First-principles data

lanthanum molybdenum carbide (La2Mo2C3) (C2/m), under biaxial strain of +1.5% in the (100) plane / r2SCAN / strain energy: 3.797 meV atom⁻¹ / half-trace of the in-plane stress tensor (compression negative): 2.439 GPa
Ti2N2S (Cmc21), [001] axis strained uniaxially by +1% / SevenNet-l3i5 (machine-learned potential) / strain energy: 0.307 meV atom⁻¹ / axial stress under uniaxial loading (tensile positive): 0.533 GPa
intermetallic VNi (P4/mmm), +1% [001] uniaxial strain, lateral dimensions fixed / MACE-MPA-0 (machine-learned potential) / strain energy: 1.200 meV atom⁻¹ / axial stress under uniaxial loading (tensile positive): 3.162 GPa
intermetallic Fe3Co4Pd (Pm), under biaxial strain of +0.75% in the (001) plane / PET-OMat-S (machine-learned potential) / strain energy: 0.516 meV atom⁻¹ / half-trace of the in-plane stress tensor (compression negative): 0.903 GPa
ordered Ta0.5Nb0.5Sn2 (I422), under biaxial strain of +1.5% in the (110) plane / SevenNet-l3i5 (machine-learned potential) / strain energy: 4.980 meV atom⁻¹ / half-trace of the in-plane stress tensor (compression negative): 2.284 GPa
SrAg4Zn (P-6m2), +2% biaxial strain in the (0001) plane / HISS / strain energy: 4.697 meV atom⁻¹ / half-trace of the in-plane stress tensor (compression negative): 1.355 GPa
Pb9Sb8S21 (C2/c), under +3.38% shear between [100] and [010] / r2SCAN / strain energy: 1.985 meV atom⁻¹ / shear stress component: 0.696 GPa
intermetallic Mn3FeAl4 (P4/mmm), -4.5% [001] uniaxial strain, lateral dimensions fixed / PET-OMat-S (machine-learned potential) (remark: doubtful: it relaxed to a cell whose proportions differ from the given one's by over 8%) / strain energy: 10.49 meV atom⁻¹ / axial stress under uniaxial loading (tensile positive): -5.228 GPa
intermetallic CoAl3 (P63/mmc), [0001] axis strained uniaxially by +0.75% / PET-OMat-S (machine-learned potential) / strain energy: 0.548 meV atom⁻¹ / axial stress under uniaxial loading (tensile positive): 1.632 GPa
spinel ZnGa2O4 (Fd-3m), under biaxial strain of +1% in the (001) plane / PBEsol / strain energy: 1.325 meV atom⁻¹ / half-trace of the in-plane stress tensor (compression negative): 2.206 GPa
RbSmO2 (R-3m), -1.5% uniaxial strain along [0001] / MACE-MPA-0 (machine-learned potential) / strain energy: 1.407 meV atom⁻¹ / axial stress under uniaxial loading (tensile positive): -1.599 GPa
CuGePS (R3m), +4.5% shear strain between [0001] and [1-100] / HSE06 / strain energy: 4.960 meV atom⁻¹ / shear stress component: 1.851 GPa